* α-cristobalite SiO2(101) surface with 4.9 single silanol groups per nm², band of the bend of OH bonded to Hf (the higher in wavenumber of 2 such; one mode per cell) at the reacting site after the step Hf-O-H* + SiMe3(NMe2) → Hf-O-SiMe3* + HNMe2 (earlier: HfCl4 binds at O-H and loses Cl as HCl, then H2O replaces the grafted group's Cl with OH, releasing HCl (three times)), in-plane cell area of 1.6 nm²: GGA-PBEsol (remark: such values missed their lab check in r2SCAN+rVV10; another conformer than in r2SCAN+rVV10; the product may have lower forms; less sure, as it couples to atoms that were held) harm. freq. 732 cm⁻¹